First-principles data

P41212 SiO2(101), distorted by relaxation, on P63/mmc Ti(0001) by r²SCAN+rVV10 (remark: this method missed its lab check) → static permittivity of the film's bulk crystal along the normal 4.01, electronic permittivity of the film's bulk crystal along the normal 2.25
R-3m YOF(0001) on Fm-3m Cu(111) by r²SCAN+rVV10 (remark: this method missed its lab check) → static permittivity of the film's bulk crystal along the normal 11.3, electronic permittivity of the film's bulk crystal along the normal 3.11